Calculated properties

Task: estimate the r²SCAN+rVV10 result for a Ga atom (in C2H6GaO; bonded to O and C, and to 2 O of the surface) of the adsorbed product of the step O-GaEt2* + H2O → O-GaEt(OH)* + C2H6 (earlier: GaEt3 binds at O-H and loses Et as C2H6) on α-cristobalite SiO2(101) with 4.9 single silanols per nm² (coverage 0.61 per nm²) (remark: the product may have lower forms).
Answer: d(Ga–O) 1.82 angstrom, d(Ga–C) 1.95 angstrom, distance from Ga to the nearest surface O atom 1.81 angstrom, maximum Ga–O bond distance to the substrate 2.16 angstrom and Δz above the uppermost heavy atom of the adsorbate-free surface 1.0 angstrom